| Crystal | Space group | System | Functional | Result |
|---|---|---|---|---|
| Ag2SnTe2Se | Cmc21 | (100) surface | band alignment in G0W0 (on r²SCAN's bands) | IP (G0W0) 5.58 eV; G0W0 electron affinity of the most stable surface 5.21 eV |
| monoclinic YZr3N4 | C2/m | (101) surface | DFT-r2SCAN | WF 1.9 eV |
| monoclinic vanadium trioxide | C2/c | (11-1) surface | r²SCAN+U | energy of adsorption Ead of H bound to an anion -0.04 eV |
| monoclinic Ca7BeZr12O32 | Cm | - | DFT-r2SCAN | atomic volume 14 Å³ per atom |